Calculated properties

1. ordered In0.5Ga0.5As [No. 156], (11-20) facet, 10.4-Å-thick slab: DFT (r2SCAN) EA 3.97 eV
2. MgCdTe2 [R3m], (11-20) surface, 4.6 Å film: DFT (PBEsol) EA 3.29 eV
3. r-BN, nanosheet, N = 3 layers: DFT (PBEsol) (remark: doubtful) EA 1.53 eV; vs expt.: BN (cubic, F-43m): electron affinity -0.3 eV
4. In2GaAlP4 [No. 156], (11-20) facet, 6.1-Å-thick slab: DFT (PBE) EA 4.39 eV
5. MgZn4SSe4 [No. 160], (11-20) facet, 8.0-Å-thick slab: vdW-DF-C09 EA 3.59 eV
6. ordered Sn0.75Si0.25S2 [No. 12], nanosheet, N = 2 layers: PBE+D3(BJ) EA 5.34 eV
7. Pb3Sn2S2Se3 [R-3m], (11-20) surface, 4.3 Å film: DFT (PBE) EA 3.31 eV
8. α-Ge, (001) facet, 8.6-Å-thick slab passivated with hydrogen: DFT (PBE) EA 3.79 eV
9. Al5InP3As3 [No. 8], (010) facet, 6.0-Å-thick slab: HSE06@PBE EA 4.86 eV
10. Al5P3As2 [R3m], (11-20) surface, 3.9 Å film: DFT (PBE) EA 3.82 eV
11. Bi3SbSe3Te3 [No. 8], nanosheet, N = 2 layers: PBE+D3(BJ) (remark: doubtful) EA 4.63 eV
12. Li2HCl [No. 166], (10-10) facet, 6.7-Å-thick slab: PBE+D3(BJ) EA 1.32 eV